A vacant silicon site in hafnon (HfSiO₄) (N↑ − N↓ equivalent to 1 μB at q = -1 and 2 μB at q = -2, higher-lying local minimum at q = -1) was studied in HISS (remark: may be a broken-symmetry spin state; one charge is never the lowest (negative U); the spin is unsure; such values missed their lab check), where its emission FWHM at 0 K for electron capture in charge state -1 equals 0.57 eV and its emission bandwidth at 0 K for hole capture by a center of charge -2 equals 0.58 eV. Within HSE06+rVV10 on r2SCAN+rVV10 geometries, one Ni atom on free-standing nanoporous graphene with a H-terminated one-ring pore (6 C atoms removed, 6 rim atoms each bonded to one H) (remark: the same calculation in r2SCAN+rVV10 missed its lab check) is found to have an adsorption energy at the most stable site, relative to the isolated atom (positive = bound) of 0.74 eV, an energy at the penetration transition state, referenced to the free atom of 0.03 eV, an energy of the lowest-energy site referenced to the adatom on the pristine sheet of -0.18 eV and an energy of the penetration transition state referenced to the adatom on the pristine sheet of 0.60 eV.